Computed values

Y₃IrS₆ [Ia-3, cubic]
functional: r²SCAN
shear modulus of elasticity: 27 GPa
Young modulus: 73 GPa

FeSe [I-4m2, tetragonal]
functional: r²SCAN+rVV10
remark: the magnetic order is undecided
maximum atomic magnetic moment μ_max: 3.21 μB
magnetization: 0.00 T

BeV₂O₆ [P4₃2₁2, tetragonal]
functional: r²SCAN+U
ΔE_f: -2.44 eV per atom

Cu2RhGeSe4 [I-42m]
functional: HSE
magnetic moment: 0.00 μ_B/atom

Sr₃Cu₂Mo₄O₁₆ [P1, triclinic]
functional: r²SCAN+U
compression modulus: 58 GPa

La₃Sc₂Ga₃O₁₂ [Ia-3d, cubic]
functional: r²SCAN
volume per atom: 13.3 Å^3/atom

Ni4ZnGa6Ge2 [R-3m], (01-12) surface, another cut, no spin
functional: r²SCAN
specific surface energy: 0.99 J/m²

Bi₃₁MoAs₁₆SeS₃₁ [Pm, monoclinic]
functional: r²SCAN+rVV10
volume per atom: 25.6 Å^3/atom

Y₃Ni₈Ge₈ [I4/mmm, tetragonal]
functional: r²SCAN
magnetic moment: 0.00 μ_B/atom

Ni2TiRe2TeO14 [P-31c]
functional: r²SCAN+U+rVV10
ρ: 5.73 g/cm³
formation energy ΔE_cp relative to the most competing phases: 33 meV per atom

Li₂HgAl₂S₅ [C2, monoclinic]
functional: r²SCAN
compression modulus: 48 GPa

chalcopyrite CaGeN₂
functional: a fit to the RPA's screening (on r²SCAN's bands)
range-separation parameter μ: 1.40 Å⁻¹

Li₂HfGe₂ [I4/mmm, tetragonal]
functional: GGA-PBEsol
magnetic moment: 0.00 μ_B/atom

Ba₂Sc₂(B₂O₅)(BO₃)₂ [P-1, triclinic]
functional: PBE0
magnetic moment: 0.00 μ_B/atom

alpha-quartz BeF₂ [P3₁21, trigonal]
functional: r²SCAN+rVV10
ΔE_f: -3.52 eV per atom
experimental value: formation enthalpy -1026.8 kJ/mol (quartz type, 298 K)

BaBe₃O₄ [P-62c, hexagonal]
functional: G₀W₀@r²SCAN
lowest direct QP gap from one-shot GW starting from r2SCAN: 6.85 eV
offset of the smallest direct gap above the band gap in G0W0 starting from r2SCAN: 0.11 eV